First-principles data

AgCdF₆In (space group P4₂nm) by r²SCAN -> splitting of the top two valence bands 0.00 eV
Bi₃Ca₃Ga (space group Pnma) by r2SCAN+rVV10 -> mean Bader charge on calcium atoms 1.39 e, mean Bader charge on gallium atoms 0.04 e, mean Bader charge on bismuth atoms -1.40 e
PbRaSe₂ (space group Pmm2) by r2SCAN+rVV10 -> cell volume per atom 35.2 Å3/atom
C₁₀H₁₂O₄ (space group P2₁/c) by r2SCAN+rVV10 shifted to the HSE06 gap -> static index of refraction (electronic only) 1.61, electronic dielectric constant 2.60, n(589 nm) 1.63, long-wavelength Δn 0.163, birefringence at 589 nm 0.172, Abbe number Vd 67